First-principles data

## Cr4Ga (space group I4/m)
SevenNet-l3i5 (machine-learned potential) results
E_f: -0.04 eV per atom

## Sc8Se6Te3S3 (space group P2/m)
r²SCAN+D3(BJ) results
E_f: -1.83 eV per atom

## Ni4Al (space group I4/m)
PET-OMat-S (machine-learned potential) results
E_f: -0.32 eV per atom

## Mg2Zn3S5 (space group I-4m2)
rVV10 results
remark: doubtful: it includes the strain energy of another functional's geometry
E_f: -1.17 eV per atom

## IrCuB (space group Fdd2)
r²SCAN+SOC results
remark: doubtful: it includes the strain energy of another functional's geometry
E_f: -0.20 eV per atom

## LaScPtNiZn4 (space group Amm2)
r²SCAN+rVV10 results
E_f: -0.51 eV per atom

## AuAg4In (space group C2/m)
r²SCAN+SOC results
remark: doubtful: it includes the strain energy of another functional's geometry
E_f: -0.07 eV per atom

## Sc2PTe2 (space group R-3m)
vdW-DF-C09 results
remark: doubtful: it includes the strain energy of another functional's geometry
E_f: -1.21 eV per atom